Calculated properties

[DFT-LDA] Ag2ZnSnS2Te2 (space group Ama2): average DOS within approximately ±0.4 eV of the Fermi level = 0.361 states/eV per atom
[DFT-LDA] Zr2FeIr (space group P4/mmm), parallel spins: average DOS within approximately ±0.4 eV of the Fermi level = 0.760 states/eV per atom, spin polarization around the Fermi energy = 20.17 %, largest local magnetic moment (spin contribution) = 1.052 Bohr magnetons
[r²SCAN] In2BiS4 (space group Imma), [010] axis strained uniaxially by +3% (remark: doubtful: the average over energy may be far from the value at the Fermi level itself, and can even change the other way): average DOS within approximately ±0.4 eV of the Fermi level = 0.254 states/eV per atom
[r2SCAN-L] Ru4AgPt3Al8 (space group I4/mmm): average DOS within approximately ±0.4 eV of the Fermi level = 0.309 states/eV per atom
[optB88-vdW] WPtGe (space group Pnma): average DOS within approximately ±0.4 eV of the Fermi level = 0.630 states/eV per atom
[DFT-LDA] Nb2WSi3C6 (space group P3m1), shear strain of +4.5% between the [11-20] and [0001] directions: average DOS within approximately ±0.4 eV of the Fermi level = 0.392 states/eV per atom
[AM05] PbCoS2 (space group P4/nmm), spin-restricted: average DOS within approximately ±0.4 eV of the Fermi level = 0.590 states/eV per atom
[GGA-PBEsol] NbSn3S5Se3 (space group Cm), at p = 0.5 GPa: average DOS within approximately ±0.4 eV of the Fermi level = 0.299 states/eV per atom
[r2SCAN+SOC] Ag2ZnAlTe4 (space group Fmm2): average DOS within approximately ±0.4 eV of the Fermi level = 0.399 states/eV per atom
[TASK] Ti3C2Si (space group P63/mmc): average DOS within approximately ±0.4 eV of the Fermi level = 0.290 states/eV per atom
[DFT-LDA] Sc7Ni2Te2 (space group Imm2), [100] axis strained uniaxially by -1.5%: average DOS within approximately ±0.4 eV of the Fermi level = 0.956 states/eV per atom
[mBEEF] NbS2 (niobium disulfide) (space group P63/mmc): average DOS within approximately ±0.4 eV of the Fermi level = 0.577 states/eV per atom
[BEEF-vdW] CrRu2ZnCd (space group Pmmn), keeping the CrRu2ZnGa lattice: average DOS within approximately ±0.4 eV of the Fermi level = 0.838 states/eV per atom, spin polarization around the Fermi energy = 22.57 %, largest local magnetic moment (spin contribution) = 0.720 Bohr magnetons
[mBEEF] Co3Al2Si (space group P4/mmm), spin-restricted: average DOS within approximately ±0.4 eV of the Fermi level = 0.584 states/eV per atom
[HSE06+D3(BJ)] Sn4S5Se2Te (space group P3m1), [11-20] axis strained uniaxially by -0.75%: average DOS within approximately ±0.4 eV of the Fermi level = 0.096 states/eV per atom
[r²SCAN] W3Ti2Si2C7 (space group R3m), at p = 6 GPa (remark: doubtful: the average over energy may be far from the value at the Fermi level itself, and can even change the other way): average DOS within approximately ±0.4 eV of the Fermi level = 0.368 states/eV per atom